When MgZn2Se3 [Imm2] is calculated with MGGAC, the electron band mass is 0.20 m0.